SrLaCuO₄ [I4mm] by r²SCAN => n(O 2p) per atom summed over filled states 5.0, mean energy of the filled oxygen 2p states measured from the valence band edge -2.44 eV
Mg₃Ni₂Ga₉ [Immm] by r²SCAN => n(Ni 3d) per atom summed over filled states 8.9, centroid of the occupied Ni 3d PDOS (EF = 0) -2.12 eV, n(Ga 4s) per atom summed over filled states 1.1, centroid of the occupied Ga 4s PDOS (EF = 0) -7.00 eV, n(Ga 4p) per atom summed over filled states 2.5, centroid of the occupied Ga 4p PDOS (EF = 0) -3.99 eV